DFT results

With DFT-r2SCAN, we obtain for Sr5Si2N6 (space group C2/c) a one-dimensional rms displacement of Sr atoms at 298 K of 0.097 Å, a one-dimensional rms displacement of Si atoms at 298 K of 0.070 Å and a one-dimensional rms displacement of N atoms at 298 K of 0.091 Å.
With DFT-r2SCAN, we obtain for LiNdTiO4 (space group P4/nmm, tetragonal) a one-dimensional rms displacement of Li atoms at 298 K of 0.114 Å, a one-dimensional rms displacement of Nd atoms at 298 K of 0.070 Å, a one-dimensional rms displacement of Ti atoms at 298 K of 0.064 Å and a one-dimensional rms displacement of O atoms at 298 K of 0.088 Å.
Calculations on Mg4TeSe2S (space group P-4m2, tetragonal) with r²SCAN+rVV10 yield a one-dimensional rms displacement of Mg atoms at 298 K of 0.125 Å, a one-dimensional rms displacement of Te atoms at 298 K of 0.123 Å, a one-dimensional rms displacement of Se atoms at 298 K of 0.115 Å and a one-dimensional rms displacement of S atoms at 298 K of 0.110 Å.
Calculations on CaAlH5 (space group P21/c, monoclinic) with DFT-r2SCAN yield a one-dimensional rms displacement of Ca atoms at 298 K of 0.101 Å, a one-dimensional rms displacement of Al atoms at 298 K of 0.092 Å and a one-dimensional rms displacement of H atoms at 298 K of 0.159 Å.
Calculations on NiCoP4O12 (space group C2/c, monoclinic) with r²SCAN+U yield a one-dimensional rms displacement of Ni atoms at 298 K of 0.074 Å, a one-dimensional rms displacement of Co atoms at 298 K of 0.079 Å, a one-dimensional rms displacement of P atoms at 298 K of 0.073 Å and a one-dimensional rms displacement of O atoms at 298 K of 0.102 Å.
Calculations on BaZn(CN2)2 (space group Pbca, orthorhombic) with DFT-r2SCAN yield a one-dimensional rms displacement of Ba atoms at 298 K of 0.104 Å, a one-dimensional rms displacement of Zn atoms at 298 K of 0.109 Å, a one-dimensional rms displacement of C atoms at 298 K of 0.104 Å and a one-dimensional rms displacement of N atoms at 298 K of 0.120 Å.
With r²SCAN+rVV10, we obtain for RbMnP (space group P4/nmm, tetragonal) a one-dimensional rms displacement of Rb atoms at 298 K of 0.123 Å, a one-dimensional rms displacement of Mn atoms at 298 K of 0.097 Å and a one-dimensional rms displacement of P atoms at 298 K of 0.098 Å.
Calculations on CaSeO3 (space group Pnma) with DFT-r2SCAN yield a one-dimensional rms displacement of Ca atoms at 298 K of 0.093 Å, a one-dimensional rms displacement of Se atoms at 298 K of 0.086 Å and a one-dimensional rms displacement of O atoms at 298 K of 0.105 Å.
Calculations on YCuMgSe3 (space group P21/m, monoclinic) with DFT-r2SCAN yield a one-dimensional rms displacement of Y atoms at 298 K of 0.093 Å, a one-dimensional rms displacement of Cu atoms at 298 K of 0.119 Å, a one-dimensional rms displacement of Mg atoms at 298 K of 0.110 Å and a one-dimensional rms displacement of Se atoms at 298 K of 0.093 Å.
With DFT-r2SCAN, we obtain for AuGaO2 (space group P63/mmc, hexagonal) a one-dimensional rms displacement of Au atoms at 298 K of 0.074 Å, a one-dimensional rms displacement of Ga atoms at 298 K of 0.065 Å and a one-dimensional rms displacement of O atoms at 298 K of 0.070 Å.
With DFT-r2SCAN, we obtain for Ca4As2S (space group I-42d, tetragonal) a one-dimensional rms displacement of Ca atoms at 298 K of 0.105 Å, a one-dimensional rms displacement of As atoms at 298 K of 0.093 Å and a one-dimensional rms displacement of S atoms at 298 K of 0.117 Å.
With r²SCAN+rVV10, we obtain for YMgScSe4 (space group Imma, orthorhombic) a one-dimensional rms displacement of Y atoms at 298 K of 0.106 Å, a one-dimensional rms displacement of Mg atoms at 298 K of 0.110 Å, a one-dimensional rms displacement of Sc atoms at 298 K of 0.103 Å and a one-dimensional rms displacement of Se atoms at 298 K of 0.102 Å.
With DFT-r2SCAN, we obtain for D024 ZrPd3 a one-dimensional rms displacement of Zr atoms at 298 K of 0.068 Å and a one-dimensional rms displacement of Pd atoms at 298 K of 0.069 Å.
With DFT-r2SCAN, we obtain for V4Al23 (space group P63/mmc) a one-dimensional rms displacement of V atoms at 298 K of 0.060 Å and a one-dimensional rms displacement of Al atoms at 298 K of 0.084 Å.
With DFT-r2SCAN, we obtain for Sr2RhF7 (space group P21/c, monoclinic) a one-dimensional rms displacement of Sr atoms at 298 K of 0.100 Å, a one-dimensional rms displacement of Rh atoms at 298 K of 0.082 Å and a one-dimensional rms displacement of F atoms at 298 K of 0.119 Å.
With DFT-r2SCAN, we obtain for LiCo5S8 (space group F-43m) a one-dimensional rms displacement of Li atoms at 298 K of 0.112 Å, a one-dimensional rms displacement of Co atoms at 298 K of 0.076 Å and a one-dimensional rms displacement of S atoms at 298 K of 0.080 Å.
With DFT-r2SCAN, we obtain for ScCoAl5 (space group P4/mmm, tetragonal) a one-dimensional rms displacement of Sc atoms at 298 K of 0.065 Å, a one-dimensional rms displacement of Co atoms at 298 K of 0.063 Å and a one-dimensional rms displacement of Al atoms at 298 K of 0.077 Å.
With DFT-r2SCAN, we obtain for ZnAu2F8 (space group P21/c, monoclinic) a one-dimensional rms displacement of Zn atoms at 298 K of 0.112 Å, a one-dimensional rms displacement of Au atoms at 298 K of 0.107 Å and a one-dimensional rms displacement of F atoms at 298 K of 0.145 Å.
Calculations on Na (space group Im-3m, cubic) with DFT-r2SCAN yield a one-dimensional rms displacement of Na atoms at 298 K of 0.280 Å.
Calculations on Ag2SnCl6 (space group R-3, rhombohedral) with r²SCAN+rVV10 yield a one-dimensional rms displacement of Ag atoms at 298 K of 0.217 Å, a one-dimensional rms displacement of Sn atoms at 298 K of 0.125 Å and a one-dimensional rms displacement of Cl atoms at 298 K of 0.154 Å.
Calculations on ZnAl2S4 (space group I-4, tetragonal) with DFT-r2SCAN yield a one-dimensional rms displacement of Zn atoms at 298 K of 0.105 Å, a one-dimensional rms displacement of Al atoms at 298 K of 0.092 Å and a one-dimensional rms displacement of S atoms at 298 K of 0.095 Å.
Calculations on MgMnGa2O6 (space group R3) with r²SCAN+U yield a one-dimensional rms displacement of Mg atoms at 298 K of 0.067 Å, a one-dimensional rms displacement of Mn atoms at 298 K of 0.052 Å, a one-dimensional rms displacement of Ga atoms at 298 K of 0.060 Å and a one-dimensional rms displacement of O atoms at 298 K of 0.066 Å.
With r²SCAN+U, we obtain for selenate jarosite KFe3(SeO4)2(OH)6 a one-dimensional rms displacement of K atoms at 298 K of 0.120 Å, a one-dimensional rms displacement of Fe atoms at 298 K of 0.081 Å, a one-dimensional rms displacement of H atoms at 298 K of 0.156 Å, a one-dimensional rms displacement of Se atoms at 298 K of 0.081 Å and a one-dimensional rms displacement of O atoms at 298 K of 0.105 Å.
Calculations on ZnAl2GeN4 (space group I-42m, tetragonal) with DFT-r2SCAN yield a one-dimensional rms displacement of Zn atoms at 298 K of 0.066 Å, a one-dimensional rms displacement of Al atoms at 298 K of 0.057 Å, a one-dimensional rms displacement of Ge atoms at 298 K of 0.053 Å and a one-dimensional rms displacement of N atoms at 298 K of 0.061 Å.